First-principles data

With HISS, we obtain for Sc₂PBi [P6₃/mmc, hexagonal] (+1.5% biaxial strain in the (11-20) plane) a density of states within about 0.2 eV of the Fermi level of 0.205 states/eV per atom, an energy relative to the unstrained cell of 5.098 meV/atom and a mean in-plane stress, positive in tension of 2.343 GPa.
With LDA, we obtain for FeNi2Te4 [C2/m] a density of states within about 0.2 eV of the Fermi level of 0.824 states/eV per atom.
With AM05, we obtain for Sc3ZnIn3Si2 [P-62m] a density of states within about 0.2 eV of the Fermi level of 0.577 states/eV per atom.
With HSE06, we obtain for Hf3ZrCN2 [I4mm] (on the lattice of Hf3NbCN2) a density of states within about 0.2 eV of the Fermi level of 0.383 states/eV per atom.
With GGA-PBEsol, we obtain for Co₂InGe₂ [P3̄m1, trigonal] a density of states within about 0.2 eV of the Fermi level of 0.350 states/eV per atom, a shear modulus (Hill average) of 46.83 GPa, a Young's modulus (Hill average) of 126.0 GPa, an elastic constant C11 of 174.3 GPa, an elastic constant C12 of 94.51 GPa and an elastic constant C13 of 95.06 GPa.
Calculations on Si₇C [P4̄m2, tetragonal] with GFN1-xTB (tight binding) yield a density of states within about 0.2 eV of the Fermi level of 0.041 states/eV per atom.
With r²SCAN, we obtain for Ga₄NP₂Sb [P3m1, trigonal] (-1% uniaxial strain along [1-100]) a density of states within about 0.2 eV of the Fermi level of 0.099 states/eV per atom, an energy relative to the unstrained cell of 0.558 meV/atom and a uniaxial stress, positive in tension of -0.963 GPa.
With r2SCAN+SOC, we obtain for YRhAuCu [Pmmm] (on the lattice of YRhAuAg) a density of states within about 0.2 eV of the Fermi level of 0.137 states/eV per atom.